First-principles data

formula & symmetry & case & method & remark & result \\
\hline
BaLaCuSe2S & Cmcm & electrons & HSE06+SOC & - & Seebeck coefficient S at T = 600 K and doping concentration 1e+18 cm⁻³ -504 uV/K; Seebeck coefficient S at T = 600 K and doping concentration 1e+19 cm⁻³ -308 uV/K; Seebeck coefficient S at T = 600 K and doping concentration 1e+20 cm⁻³ -131 uV/K \\
WCoB & Pnma & hole carriers & HSE06+SOC & - & Seebeck coefficient S at T = 600 K and doping concentration 1e+18 cm⁻³ -10 uV/K; Seebeck coefficient S at T = 600 K and doping concentration 1e+19 cm⁻³ -10 uV/K; Seebeck coefficient S at T = 600 K and doping concentration 1e+20 cm⁻³ -9 uV/K; Seebeck coefficient S at T = 600 K and doping concentration 1e+21 cm⁻³ -1 uV/K \\
Ge(SO$_{3}$)$_{2}$ & P2$_{1}$/c & hole carriers & HSE06+SOC & The holes are so heavy that they may hop rather than move in bands, which the calculation assumes & Seebeck coefficient S at T = 600 K and doping concentration 1e+18 cm⁻³ 868 uV/K; Seebeck coefficient S at T = 600 K and doping concentration 1e+19 cm⁻³ 670 uV/K; Seebeck coefficient S at T = 600 K and doping concentration 1e+20 cm⁻³ 471 uV/K; Seebeck coefficient S at T = 600 K and doping concentration 1e+21 cm⁻³ 272 uV/K \\
Cu$_{2}$HgSiTe$_{2}$Se$_{2}$ & C2 & hole carriers & r2SCAN+SOC & The undoped crystal's own electrons and holes change the coefficient by 10 μV/K or more up to 10¹⁹ per cm³ at 600 K and up to 10²⁰ at 900 K, and the second set's often at heavier doping and lower temperature too. Those values, of which some even have their sign reversed, hang on the gap, and on giving electrons and holes the same relaxation time. r2SCAN usually makes a gap too narrow. HSE06 gives these bands a gap of 0.76 eV & Seebeck coefficient S at T = 600 K and doping concentration 1e+18 cm⁻³ -56 uV/K; Seebeck coefficient S at T = 600 K and doping concentration 1e+19 cm⁻³ 279 uV/K; Seebeck coefficient S at T = 600 K and doping concentration 1e+20 cm⁻³ 178 uV/K; Seebeck coefficient S at T = 600 K and doping concentration 1e+21 cm⁻³ 96 uV/K \\